Calculated properties

According to optB88-vdW//rev-vdW-DF2, the reaction BHF2* → BF2* + H* on Mo(321) (remark: not checked against measurements) has a reaction energy with each species adsorbed separately of -0.17 eV.
At the LC-ωPBE-D3(BJ)/SMD//B3LYP-D4 level, the aqueous reaction of water with Si(NHSiH₃)₂F-NHSiH₃ (a model cluster for silicon nitride) that breaks the Si–N bond with the help of H₂PO₄⁻ (extra explicit waters: 3, etchant: 1 M, mechanism: associative) (remark: this method missed its lab check) shows a Gibbs energy of the third reaction intermediate (adduct) minus the summed Gibbs energies of the individual reactants at 25 °C of 2.9 kJ mol⁻¹, a Gibbs free energy change from the separated reactants to the fourth intermediate (an adduct) at 25 °C of 7.5 kJ mol⁻¹, a Gibbs free energy change at 25 °C on going from the separated reactants to transition state 4 (breaking of the Si-N bond) of 18.8 kJ mol⁻¹ and a Gibbs free energy of the product complex relative to the separated reactants at 25 °C of 3.4 kJ mol⁻¹.
At the LDA level, Pca2₁ Hf₀.₅Zr₀.₅O₂ with 6.25% Er on cation sites, compensated by vacancies on 1.56% of O sites (stress-free, one Hf₁₅Zr₁₅Er₂O₆₃ SQS, monodomain, 1 = long axis, 3 = polarization direction with fluorite as the nonpolar reference) (remark: not checked against measurements) shows a piezoelectric coefficient e33 of -1.50 C/m², a piezoelectric coefficient e31 of -0.89 C/m², a piezoelectric coefficient e32 of -1.45 C/m², a piezoelectric coefficient e15 of -0.10 C/m² and a piezoelectric coefficient e24 of 0.72 C/m².
At the r²SCAN level, SiGe (F-43m) with 6.25% of the Si atoms replaced by Sb (1.5×10²¹ cm⁻³) (neutral dopants arranged periodically in an ordered alloy, fixed undoped r2SCAN cell, without spin-orbit interaction) (remark: the same calculation in HSE06 missed its lab check) shows an optical effective mass m*_opt from rigidly filling the undoped host's conduction band with as many electrons of 0.393 m_e and an unscreened intraband plasma energy ħω_p of the dopant-free host with the Fermi level rigidly shifted to the same electron density of 2.27 eV.
According to scalar-relativistic MP2, a neutral S atom interacting with a neutral K atom in vacuum (collision: head-on, energy: CM frame, electronic state: lowest found) (remark: not checked against measurements) has a r_min at 1000 eV of 0.445 angstrom and a r_min at 3000 eV of 0.2851 angstrom.
At the LAK on r2SCAN geometries level, an O atom (bonded to 2 In, 1 Ga and 1 Zn at 2.00 to 2.17 Å) in amorphous multicomponent oxide with In, Ga and Zn cations in a mole ratio of 2:2:1 (melt-quench model no. 5, without defects) (remark: such values missed their lab check; a learned potential made the glass) shows an electric quadrupole coupling constant C_Q of the O-17 nucleus of 1.46 MHz.
At the r2SCAN+rVV10 + harmonic transition-state theory on rescaled rev-vdW-DF2 geometries and vibrations level, outward diffusion of O at the Si-terminated CoSi2(111) surface (2.0 O atoms/nm², from its most stable site 2.58 to 5.16 Å deep to that up to 2.58 Å deep) (remark: not checked against measurements; the thin clean slab is slightly more stable with its upper planes slid) shows a log₁₀(k/s⁻¹) at 200 °C of 2.3, a log₁₀(k/s⁻¹) at 300 °C of 4.2 and a log₁₀(k/s⁻¹) at 400 °C of 5.5.
According to DD-r2SCAN, the Zn_Ga–Sn_Ga center in InGaZnO₄ (IGZO) (space group P2/m, No. 10) (chemically ordered cations, lowest-energy relaxed structure in each charge state) (remark: the supercell may bias an open shell's anisotropy; not checked against measurements) has a change in formation energy per unit tensile biaxial strain in the (001) plane for charge state +1 with the Fermi level at the valence band maximum of -44 meV/% and a rate of change of formation energy with axial tensile strain, stress applied along [100] only, charge +1, electron chemical potential at the valence band maximum of -6 meV/%.
According to r2SCAN+rVV10, WF₆/r-SnO₂(110) (clean) (associative (non-dissociative) adsorption at 0.78 nm⁻²) (remark: partly dissociated, with a bond stretched by over 18%) has an energy cost of deforming the surface to its adsorbed geometry of 0.87 eV, an adsorbate strain energy (distortion/interaction analysis) of 3.61 eV, an interaction energy of the deformed adsorbate and surface of -6.15 eV and a nonlocal correlation contribution to the adsorption energy (dispersion) of -0.43 eV.
According to TASK on r2SCAN+rVV10 geometries, a zero-bias junction of FE Hf₀.₅Zr₀.₅O₂(001) (Pca2_1) with B-terminated ZrB₂(0001) on both sides (ferroelectric: ordered alloy, 8 cation layers, single domain, electrodes: AlB₂-type ZrB₂ strained to the ferroelectric, interfaces: abrupt, polarization reference: cubic fluorite) (remark: not checked against measurements) has an internal electric field along the film normal (positive along the polarization) of 2.6 MV/cm.
At the r2SCAN+rVV10 level, a 5-atom Cu cluster on bare Si0.5Ge0.5(100), with buckled dimers (p(2×2)) (lowest in energy among the flat-lying isomers) shows a shortest Cu-Cu distance in the cluster of 2.39 angstrom, a distance to the nearest surface Si atom of 2.28 angstrom, a q_B(cluster) of 0.22 e, a cluster net spin magnetic moment from Hirshfeld analysis of 0.0 μ_B and an adhesion energy relative to the free cluster frozen in its supported geometry (positive = bound) of 9.61 eV.
According to HSE06 (relaxed in HSE06), amorphous indium zinc oxide (2:1 In:Zn) with one O replaced by N (on a fourfold O site with Zn (2.07, 2.10 Å) and In (2.17, 2.32 Å) neighbors in the pristine host, Fermi energy at the conduction band edge, with respect to ½N₂ and ½O₂) (remark: a learned potential made the glass; not checked against measurements, and a related check on crystals missed; one site in one model) has a formation energy at charge +1 of 5.11 eV, a formation energy at charge 0 of 4.72 eV and a formation energy at charge -1 of 4.30 eV.
According to LAK on r2SCAN geometries, an O atom (bonded to 3 In at 2.10 to 2.12 Å) in In₂O₃ in the amorphous state (melt-quench model no. 4, without defects) (remark: such values missed their lab check; a learned potential made the glass) has an electric quadrupole coupling constant C_Q of the O-17 nucleus of 4.41 MHz.
According to ωB97M-V//r2SCAN+rVV10, AlMe3 adsorbed on α-cristobalite SiO2(101) with 4.9 Si-CH3 per nm² (associative (non-dissociative) adsorption at 0.61 nm⁻²) (remark: not checked against measurements) has an energy of adsorption from one-half of an isolated hexamethyldialuminum molecule of 0.03 eV.
At the rev-vdW-DF2 level, the (011) surface of Ni2Si (space group Pnma) (outer planes as cut: Ni2/Ni2/Ni2/Ni2 at depths of 0.0/0.9/1.2/2.0 Å, axes: 5.0 × 3.7 × 7.0 Å) (remark: not checked against measurements) shows a surface energy γ (at mid-range chemical potentials) of 3.2 J/m², a surface energy γ (Si-poor limit) of 2.9 J/m² and a surface energy γ (Si-rich limit) of 3.6 J/m².
At the ωB97X-D3(BJ) level, the product complex of the vapor-phase ligand redistribution In(CH₃)₃ + SiH₂I₂ → In(CH₃)₂I + SiH₂ICH₃ (calculated as a singlet) shows a distance between the Si and C atoms that become bonded in the reaction of 1.85 angstrom and a Si–C Mayer BO (bond made in the reaction) of 1.15.